First-principles data

Within r2SCAN+rVV10//rev-vdW-DF2, HCO adsorbed on Mo(110) with an Br precoverage of 5.3 nm⁻² (surface cell area 1.12 nm²) (remark: the same calculation in rev-vdW-DF2 missed its lab check on clean surfaces; the layer rearranges into a higher form than its reference, and a lower one may exist) is found to have a formation energy relative to CH₄(g), H₂O(g) and H₂(g) of 0.63 eV and a shift in adsorption energy vs. the clean surface (positive if weaker) of 0.38 eV.
CCHCHCHCCCH₂CO on Rh(211) was studied in rev-vdW-DF2 (remark: this method missed its lab check), where its formation energy relative to CH₄(g), H₂O(g) and H₂(g) equals 7.34 eV.
Within DD-PBE0, low-density amorphous InGaZnO₄ (mass density 5.24 g/cm³) containing an O_i defect (at a site where it rests at charge 0 as a peroxide ion, with O bonded to Ga at 1.99 Å, In at 2.21 Å, and O bonded to Zn at 2.07 Å, In at 2.25 Å, Zn at 2.29 Å, Fermi level at the conduction band minimum, against ½O2) (remark: a learned potential made the glass; not checked against measurements, and a related check on crystals missed; one site in one model) is found to have a formation energy of the defect in the 0 charge state of 0.78 eV.
Within rev-vdW-DF2, CHCNCH on Ru(10-11) (remark: this method missed its lab check) is found to have a formation energy relative to CH₄(g), NH₃(g) and H₂(g) of 3.42 eV.